Computed values

## Ti2Ni4CdGa (P4/mmm), in the unit cell of Ti2Ni4InGa
DFT-PBEsol results
lowest optical phonon frequency at Γ (imaginary shown as negative): 76.37 cm⁻¹

## Sr6N2BiSb (Fm-3m)
optB88-vdW results
remark: doubtful: the gap is so narrow that the bands may be crossed or inverted
calculated minimum direct energy gap: 0.119 eV

## MgC2 (P42/mnm), +0.75% biaxial strain in the (110) plane
evGW@r2SCAN results
calculated band-gap energy: 5.3 eV

## TaNb2MoS8 (Pmm2), -0.5% [100] uniaxial strain
HSE06+D3(BJ) results
density of states within about 0.4 eV of the Fermi energy: 0.362 states/eV per atom

## AlPb2TaO6 (I4/m), pressurized to 6 GPa
DFT-PBEsol results
mean atomic volume: 12 Å3/atom

## Yb2NiPdSb2 (P-4m2)
DFT-PBEsol results
remark: doubtful: the average over energy may be far from the value at the Fermi level itself, and can even change the other way
density of states within about 0.2 eV of the Fermi energy: 4.519 states/eV per atom

## Au2Cu (Cmmm)
rMS-RPBEl results
remark: doubtful: it includes the strain energy of another functional's geometry
ΔEf: -0.1 eV atom⁻¹

## Cr2Fe5Pd3 (P2/m), sheared by +1.12% between the [001] and [010] axes
DFT-r2SCAN results
shearing stress (τ): 0.805 GPa

## Pb2ZnSnS4 (Pmm2)
DFT (LDA) results
remark: doubtful: it includes the strain energy of another functional's geometry
ΔEf: -0.5 eV atom⁻¹

## Ge3H10Cl2N2O4 (P-1)
rVV10 results
ΔEf: -0.1 eV atom⁻¹

## ordered Mg0.2Cd0.8O (I4/m), -1% [100] uniaxial strain
DFT-PBEsol results
density of states within about 0.2 eV of the Fermi energy: 0.131 states/eV per atom
E_strained − E_unstrained: 0.601 meV per atom
σ (uniaxial, tension positive): -1.461 GPa

## CsRbNa4As2 (Pmm2)
MACE-MPA-0 (machine-learned potential) results
lowest optical phonon frequency at Γ (imaginary shown as negative): 46.90 cm⁻¹